First-principles data

Within r2SCAN meta-GGA, tetragonal InLaMg2 (space group P4/mmm, no. 123) is found to have a magnitude of the Mg quadrupole coupling constant of 3.16 MHz, a highest nuclear quadrupole resonance frequency of magnesium of 0.947 MHz, a Vzz(In) of 10.6 ×10²¹ V/m², an indium electric field gradient (EFG) asymmetry parameter of 0.00, a magnitude of the In quadrupole coupling constant of 198 MHz and a highest nuclear quadrupole resonance frequency of indium of 33.0 MHz.
CoSbSe (space group P213) was studied in r2SCAN meta-GGA, where its magnitude of the Sb quadrupole coupling constant equals 511 MHz, its highest nuclear quadrupole resonance frequency of antimony equals 153 MHz, its Vzz(Se) equals 7.58 ×10²¹ V/m² and its selenium electric field gradient (EFG) asymmetry parameter equals 0.00.
Within r2SCAN meta-GGA, tetragonal AsKLi2O4 (space group I-42m, no. 121) is found to have a magnitude of the Li quadrupole coupling constant of 0.224 MHz, a highest nuclear quadrupole resonance frequency of lithium of 0.112 MHz, a Vzz(As) of -1.58 ×10²¹ V/m², an arsenic electric field gradient (EFG) asymmetry parameter of 0.00, a magnitude of the As quadrupole coupling constant of 11.9 MHz and a highest nuclear quadrupole resonance frequency of arsenic of 5.93 MHz.
Sc2TaCo5B2 (space group P4/mbm) was studied in r2SCAN meta-GGA, where its magnitude of the Ta quadrupole coupling constant equals 1190 MHz, its highest nuclear quadrupole resonance frequency of tantalum equals 255 MHz, its Vzz(B) equals -0.17 ×10²¹ V/m², its boron electric field gradient (EFG) asymmetry parameter equals 0.37, its magnitude of the B quadrupole coupling constant equals 0.166 MHz and its highest nuclear quadrupole resonance frequency of boron equals 0.085 MHz.
monoclinic Cl4CuGaTe4 (space group P2_1/c, no. 14) was studied in r2SCAN+rVV10, where its magnitude of the Ga quadrupole coupling constant equals 22.3 MHz and its highest nuclear quadrupole resonance frequency of gallium equals 11.3 MHz.
tetragonal LaSrZn2 (space group P4/mmm, no. 123) was studied in r2SCAN meta-GGA, where its magnitude of the La quadrupole coupling constant equals 25.4 MHz, its highest nuclear quadrupole resonance frequency of lanthanum equals 5.43 MHz and its Vzz(Zn) equals -0.02 ×10²¹ V/m².
Ca2Al(SO4)2ClF2·4H2O (space group I4/m) was studied in r2SCAN meta-GGA, where its magnitude of the Cl quadrupole coupling constant equals 6.86 MHz, its highest nuclear quadrupole resonance frequency of chlorine equals 3.43 MHz, its Vzz(F) equals 7.33 ×10²¹ V/m² and its fluorine electric field gradient (EFG) asymmetry parameter equals 0.00.
Within r2SCAN+rVV10, In2GaBi2 (space group Ibam) is found to have a magnitude of the Ga quadrupole coupling constant of 14.2 MHz, a highest nuclear quadrupole resonance frequency of gallium of 7.98 MHz, a Vzz(Bi) of -15.3 ×10²¹ V/m², a bismuth electric field gradient (EFG) asymmetry parameter of 0.68, a magnitude of the Bi quadrupole coupling constant of 156 MHz and a highest nuclear quadrupole resonance frequency of bismuth of 24.9 MHz.
Y8PdZn2 (space group C2/m) was studied in r2SCAN meta-GGA, where its magnitude of the Zn quadrupole coupling constant equals 12.2 MHz and its highest nuclear quadrupole resonance frequency of zinc equals 3.56 MHz.
Within r2SCAN meta-GGA, hexagonal Ba5BrO15Re3 (space group P6_3cm, no. 185) is found to have a magnitude of the Br quadrupole coupling constant of 2.90 MHz and a highest nuclear quadrupole resonance frequency of bromine of 1.45 MHz.
Within r2SCAN meta-GGA, SrLaAu (space group Cmcm) is found to have a magnitude of the La quadrupole coupling constant of 60.3 MHz and a highest nuclear quadrupole resonance frequency of lanthanum of 11.6 MHz.
Within r2SCAN meta-GGA, tetragonal AuCa2NPd (space group P4/mmm, no. 123) is found to have a magnitude of the N quadrupole coupling constant of 1.27 MHz and a highest nuclear quadrupole resonance frequency of nitrogen of 0.950 MHz.
Within r2SCAN meta-GGA, orthorhombic NiPd2S2 (space group Ibam, no. 72) is found to have a magnitude of the S quadrupole coupling constant of 5.07 MHz and a highest nuclear quadrupole resonance frequency of sulfur of 2.53 MHz.
monoclinic Au2CoLa6N (space group P2_1/c, no. 14) was studied in r2SCAN meta-GGA, where its magnitude of the N quadrupole coupling constant equals 0.148 MHz and its highest nuclear quadrupole resonance frequency of nitrogen equals 0.125 MHz.
Within r2SCAN meta-GGA, Ti3Mn2Ru (space group P4/mmm) is found to have a magnitude of the Ru quadrupole coupling constant of 5.46 MHz and a highest nuclear quadrupole resonance frequency of ruthenium of 1.64 MHz.
tetragonal GaIrPdSnSr (space group P4/nmm, no. 129) was studied in r2SCAN meta-GGA, where its magnitude of the Pd quadrupole coupling constant equals 52.9 MHz, its highest nuclear quadrupole resonance frequency of palladium equals 15.9 MHz, its Vzz(Ga) equals -1.42 ×10²¹ V/m², its gallium electric field gradient (EFG) asymmetry parameter equals 0.00, its magnitude of the Ga quadrupole coupling constant equals 5.86 MHz and its highest nuclear quadrupole resonance frequency of gallium equals 2.93 MHz.
Within r2SCAN+U, cubic AmHfO6SrTi (space group F-43m, no. 216) is found to have a magnitude of the O quadrupole coupling constant of 0.505 MHz and a highest nuclear quadrupole resonance frequency of oxygen of 0.149 MHz.
Within r2SCAN meta-GGA, tetragonal AlPt3Si4Sr2 (space group P-4m2, no. 115) is found to have a magnitude of the Al quadrupole coupling constant of 6.72 MHz and a highest nuclear quadrupole resonance frequency of aluminum of 2.02 MHz.
trigonal Cu2InO4Sc (space group P-3m1, no. 164) was studied in r2SCAN meta-GGA, where its magnitude of the Sc quadrupole coupling constant equals 22.6 MHz, its highest nuclear quadrupole resonance frequency of scandium equals 4.84 MHz, its Vzz(In) equals 6.60 ×10²¹ V/m², its indium electric field gradient (EFG) asymmetry parameter equals 0.00, its magnitude of the In quadrupole coupling constant equals 123 MHz and its highest nuclear quadrupole resonance frequency of indium equals 20.5 MHz.
Within r2SCAN meta-GGA, rhombohedral Ru3Sc2Zn (space group R-3m, no. 166) is found to have a magnitude of the Ru quadrupole coupling constant of 54.3 MHz, a highest nuclear quadrupole resonance frequency of ruthenium of 15.0 MHz, a Vzz(Zn) of -6.39 ×10²¹ V/m², a zinc electric field gradient (EFG) asymmetry parameter of 0.00, a magnitude of the Zn quadrupole coupling constant of 18.8 MHz and a highest nuclear quadrupole resonance frequency of zinc of 5.65 MHz.
monoclinic Br6CsKV (space group Cm, no. 8) was studied in r2SCAN+U+rVV10, where its magnitude of the K quadrupole coupling constant equals 0.478 MHz, its highest nuclear quadrupole resonance frequency of potassium equals 0.268 MHz, its Vzz(V) equals 8.73 ×10²¹ V/m², its vanadium electric field gradient (EFG) asymmetry parameter equals 0.07, its magnitude of the V quadrupole coupling constant equals 11.0 MHz and its highest nuclear quadrupole resonance frequency of vanadium equals 2.35 MHz.
Within r2SCAN+rVV10, monoclinic GdH2NO5 (space group P2_1, no. 4) is found to have a magnitude of the N quadrupole coupling constant of 0.404 MHz and a highest nuclear quadrupole resonance frequency of nitrogen of 0.392 MHz.
Within r2SCAN meta-GGA, monoclinic InNaO8Se2 (space group C2/m, no. 12) is found to have a magnitude of the In quadrupole coupling constant of 48.8 MHz, a highest nuclear quadrupole resonance frequency of indium of 8.13 MHz, a Vzz(Se) of -6.29 ×10²¹ V/m² and a selenium electric field gradient (EFG) asymmetry parameter of 0.27.
monoclinic As2GeSSc4 (space group P2/m, no. 10) was studied in r2SCAN meta-GGA, where its magnitude of the S quadrupole coupling constant equals 1.57 MHz and its highest nuclear quadrupole resonance frequency of sulfur equals 0.829 MHz.
Within r2SCAN+U+rVV10, monoclinic Cl4CoNi (space group P2/m, no. 10) is found to have a magnitude of the Co quadrupole coupling constant of 94.7 MHz and a highest nuclear quadrupole resonance frequency of cobalt of 20.2 MHz.
hexagonal Al3Hf3RuSi2 (space group P-62m, no. 189) was studied in r2SCAN meta-GGA, where its magnitude of the Ru quadrupole coupling constant equals 12.4 MHz, its highest nuclear quadrupole resonance frequency of ruthenium equals 3.72 MHz, its Vzz(Al) equals -2.44 ×10²¹ V/m², its aluminum electric field gradient (EFG) asymmetry parameter equals 0.57, its magnitude of the Al quadrupole coupling constant equals 8.64 MHz and its highest nuclear quadrupole resonance frequency of aluminum equals 2.45 MHz.
rhombohedral Bi2Rb4Zn (space group R-3m, no. 166) was studied in r2SCAN+rVV10, where its magnitude of the Bi quadrupole coupling constant equals 286 MHz and its highest nuclear quadrupole resonance frequency of bismuth equals 47.7 MHz.
Within r2SCAN meta-GGA, La2Pt4GaGe3 (space group P-4m2) is found to have a magnitude of the Ga quadrupole coupling constant of 19.1 MHz and a highest nuclear quadrupole resonance frequency of gallium of 9.54 MHz.
Within r2SCAN meta-GGA, tetragonal Cl2FKPd (space group P4/mmm, no. 123) is found to have a magnitude of the Cl quadrupole coupling constant of 39.8 MHz, a highest nuclear quadrupole resonance frequency of chlorine of 19.9 MHz, a Vzz(F) of 18.8 ×10²¹ V/m² and a fluorine electric field gradient (EFG) asymmetry parameter of 0.00.
Within r2SCAN meta-GGA, LaRhAsO (space group P4/nmm) is found to have a magnitude of the O quadrupole coupling constant of 0.531 MHz and a highest nuclear quadrupole resonance frequency of oxygen of 0.159 MHz.
Within r2SCAN meta-GGA, tetragonal MoTi3Zn2 (space group P4/mmm, no. 123) is found to have a magnitude of the Zn quadrupole coupling constant of 3.57 MHz and a highest nuclear quadrupole resonance frequency of zinc of 1.01 MHz.
orthorhombic Nb2RuZr (space group Immm, no. 71) was studied in r2SCAN meta-GGA, where its magnitude of the Nb quadrupole coupling constant equals 25.5 MHz, its highest nuclear quadrupole resonance frequency of niobium equals 4.24 MHz, its Vzz(Ru) equals -4.87 ×10²¹ V/m², its ruthenium electric field gradient (EFG) asymmetry parameter equals 0.73, its magnitude of the Ru quadrupole coupling constant equals 54.1 MHz and its highest nuclear quadrupole resonance frequency of ruthenium equals 15.0 MHz.